DFT results

K2F3 (Imma)
functional: r²SCAN
calculated VBM–CBM gap: 1.12 eV

Cu₂HgSnTe₂Se₂ (C2)
functional: HSE
calculated VBM–CBM gap: 0.37 eV

Y₆ZnSe₂S₃ (C2/m)
functional: HSE
calculated VBM–CBM gap: 0.00 eV

Mg6Ge2Si (P-62m)
functional: r²SCAN
calculated VBM–CBM gap: 0.00 eV

La₄GaNTe (Cmcm)
functional: r2SCAN+rVV10
calculated VBM–CBM gap: 0.00 eV

AuScTe₂ (gold scandium telluride) (Amm2)
functional: HSE
calculated VBM–CBM gap: 0.00 eV

RbK₅F₆ (rubidium potassium fluoride) (C2/m)
functional: HSE
calculated VBM–CBM gap: 8.13 eV

PaOBr (C2/m)
functional: HSE
calculated VBM–CBM gap: 1.06 eV

C₈H₁₂O₂S (P2₁)
functional: HSE
calculated VBM–CBM gap: 5.65 eV

Cs₂NaCaBr₅ (cesium sodium calcium bromide) (Cmc2₁)
functional: HSE
calculated VBM–CBM gap: 5.36 eV

CsMnSn₂Cl₈ (cesium manganese tin chloride) (P1̄)
functional: HSE
calculated VBM–CBM gap: 1.81 eV

Rh₃Si₄ (rhodium silicide) (Pnma)
functional: r²SCAN
calculated VBM–CBM gap: 0.00 eV